Simulation summary

## AuPd in Pmmn, on the lattice of AuCu
r²SCAN results
average distance from each atom to its closest neighbor: 2.669 Å
average distance from the Pd site to its 11 nearest neighbors: 2.713 Å

## Sn$_{2}$AuRh in No. 164
r²SCAN results
remark: doubtful
mean magnitude of the group velocity on the Fermi surface: 8.670 10⁵ m/s

## rock-salt barium oxide, at 4 GPa
AFQMC results
bulk modulus B$_{0}$: 94 GPa
observed: BaO (halite, Fm-3m) at ambient pressure: bulk modulus 66.2 GPa (isothermal)

## ordered Ge$_{0.5}$Si$_{0.5}$C in No. 160, at 10 GPa
GGA-PBEsol results
volume: 11.0 Å³/atom

## scandium iodide in No. 148, -1.5% biaxial strain in the (0001) plane
LDA results
remark: without LO-TO splitting
highest optical phonon frequency at Γ: 270 cm⁻¹

## AgSbAs$_{2}$ in No. 122
r²SCAN results
volume: 27.4 Å³/atom

## Al$_{2}$Ga$_{3}$In$_{2}$P$_{7}$ in No. 160
PET-MAD-S 1.6 (machine-learned potential) results
bulk modulus B$_{0}$: 74 GPa

## ScAuO2 in P63/mmc, +0.5% biaxial strain in the (0001) plane
GGA-PBEsol results
remark: without LO-TO splitting
highest optical phonon frequency at Γ: 693 cm⁻¹

## CH3Cl in Cmc21
HSE06+D3 results
calculated lowest direct bandgap: 7.269 eV

## ordered Hf$_{0.75}$Ti$_{0.25}$O$_{2}$ in No. 12
GGA-PBEsol results
volume: 11.9 Å³/atom

## ordered Hf$_{0.5}$Zr$_{0.5}$Mn$_{2}$ in No. 216
r2SCAN-L results
remark: doubtful
enthalpy of formation: -0.24 eV/atom

## SnHfO3 in R3m
r²SCAN results
effective mass of electrons: 0.40 mₑ